Simulation summary

Formula  Symmetry  System  expt.  Functional  Remark  Result
Bi2WO6  Cmce  +2% uniaxial strain along [001]  -  PBE  doubtful  hole conductivity effective mass (directional harmonic mean) 1.865 m_0
yttrium aluminum nitride (Y₆AlN₇)  C2/m, no. 12  -  -  LDA  doubtful: the gap is so narrow that the bands may be inverted  hole conductivity effective mass (directional harmonic mean) 0.383 m_0
zinc tin oxide (ZnSn₃O₄)  -  ultrathin sheet  -  PBEsol  -  hole conductivity effective mass (directional harmonic mean) 4.556 m_0
lead zinc selenide (PbZnSe₂)  P6₃mc, no. 186  -  -  PBEsol  -  hole conductivity effective mass (directional harmonic mean) 0.435 m_0
lithium indium vanadium oxide (Li₄InVO₆)  Cm, no. 8  -  -  LAK  doubtful  hole conductivity effective mass (directional harmonic mean) 2.462 m_0
aluminum antimonide (AlSb)  -  (110) in-plane biaxial strain of +3%, no out-of-plane cell relaxation  unstrained AlSb (F-43m): hole mass 0.4 m_e  PBE  -  hole conductivity effective mass (directional harmonic mean) 0.123 m_0; energy relative to the unstrained structure 19.31 meV atom⁻¹; average of the two in-plane principal stresses (tension taken as positive) 3.169 GPa
Ga₄PAs₃  Amm2, no. 38  (001) in-plane biaxial strain of +3%, no out-of-plane cell relaxation  -  r2SCAN+rVV10  -  hole conductivity effective mass (directional harmonic mean) 0.109 m_0; energy relative to the unstrained structure 20.64 meV atom⁻¹; average of the two in-plane principal stresses (tension taken as positive) 4.715 GPa
rubidium vanadium selenide (Rb₃VSe₄)  I4̄2m, no. 121  -  -  PBE  doubtful  hole conductivity effective mass (directional harmonic mean) 2.888 m_0
gallium aluminum antimonide (Ga₂Al₃Sb₅)  Imm2, no. 44  (100) in-plane biaxial strain of -2.25%, no out-of-plane cell relaxation  -  LDA  -  hole conductivity effective mass (directional harmonic mean) 0.141 m_0
BaSrHfTiO₆  Pmm2, no. 25  -  -  LDA  doubtful  hole conductivity effective mass (directional harmonic mean) 1.190 m_0
Li₁₆Ta₂N₈O  R3̄, no. 148  -0.75% isotropic strain within the (0001) plane  -  PBE  -  hole conductivity effective mass (directional harmonic mean) 2.829 m_0; energy relative to the unstrained structure 0.650 meV atom⁻¹; average of the two in-plane principal stresses (tension taken as positive) -1.184 GPa
potassium scandium zirconium oxide (KScZr₂O₆)  Pmm2, no. 25  at p = 3 GPa  -  vdW-DF2  doubtful  hole conductivity effective mass (directional harmonic mean) 2.173 m_0
WMoTe4  P-6m2  -  -  rev-vdW-DF2  doubtful  hole conductivity effective mass (directional harmonic mean) 1.444 m_0
barium zirconium tin oxide (Ba₂ZrSnO₆)  P4/mmm, no. 123  +3.6% isotropic strain within the (110) plane  -  PBEsol  -  hole conductivity effective mass (directional harmonic mean) 1.218 m_0; energy relative to the unstrained structure 33.67 meV atom⁻¹; average of the two in-plane principal stresses (tension taken as positive) 9.995 GPa
gallium aluminum oxide (Ga₃AlO₆)  Cm, no. 8  +1% isotropic strain within the (100) plane  -  PBE  -  hole conductivity effective mass (directional harmonic mean) 3.594 m_0; energy relative to the unstrained structure 1.434 meV atom⁻¹; average of the two in-plane principal stresses (tension taken as positive) 2.340 GPa
NaLaScNbO₆  C2/m, no. 12  -  -  PBEsol  doubtful  hole conductivity effective mass (directional harmonic mean) 1.082 m_0
cadmoindite (cadmium indium sulfide)  -  -  hole mass 0.3 m_e  LDA  -  hole conductivity effective mass (directional harmonic mean) 0.905 m_0
indium gallium aluminum phosphide (In₂GaAlP₄)  P4̄m2, no. 115  -0.5% isotropic strain within the (001) plane  -  PBEsol  -  hole conductivity effective mass (directional harmonic mean) 0.208 m_0; energy relative to the unstrained structure 0.405 meV atom⁻¹; average of the two in-plane principal stresses (tension taken as positive) -0.545 GPa
Hf₃Si₃N₈  R3, no. 146  -  -  TPSS  -  hole conductivity effective mass (directional harmonic mean) 1.583 m_0
W2Mo2S7Se  Pm  -  -  MS2  -  hole conductivity effective mass (directional harmonic mean) 0.765 m_0
GaB₇N₈  Imm2, no. 44  at p = 1 GPa  -  LDA  -  hole conductivity effective mass (directional harmonic mean) 0.809 m_0
SnSSe  P3m1, no. 156  -  -  PBE+D3(BJ)  doubtful  hole conductivity effective mass (directional harmonic mean) 0.669 m_0
YAlN2  R-3m  on the lattice of YScN2  -  WC  -  hole conductivity effective mass (directional harmonic mean) 0.416 m_0
sodium tin phosphide (NaSnP)  P6₃mc, no. 186  +3% isotropic strain within the (101̄0) plane  -  r2SCAN  doubtful  hole conductivity effective mass (directional harmonic mean) 0.509 m_0
Al5P4As  I-4  -  -  LDA  -  hole conductivity effective mass (directional harmonic mean) 0.318 m_0
In2AlGaO6  Cm  +1.5% biaxial strain in the (001) plane, other dimensions held  -  PBE  doubtful  hole conductivity effective mass (directional harmonic mean) 5.825 m_0
Be3CaO4  I-42m  -  -  r2SCAN+rVV10  doubtful  hole conductivity effective mass (directional harmonic mean) 4.535 m_0
AgAuS  Cmcm  -  -  WC  doubtful: the gap is so narrow that the bands may be inverted  hole conductivity effective mass (directional harmonic mean) 0.080 m_0
cubic perovskite AlBiO3  Pm-3m  at 10 GPa  -  PBEsol+D3  doubtful  hole conductivity effective mass (directional harmonic mean) 1.224 m_0
gold copper oxide (AuCuO)  Cmme, no. 67  -  -  PBE+U  -  hole conductivity effective mass (directional harmonic mean) 0.396 m_0
magnesium zinc oxide (Mg₅ZnO₆)  P3̄m1, no. 164  -  -  r2SCAN  -  hole conductivity effective mass (directional harmonic mean) 1.759 m_0
B₂NP  Amm2, no. 38  at p = 3 GPa  -  r2SCAN+D4  doubtful  hole conductivity effective mass (directional harmonic mean) 0.447 m_0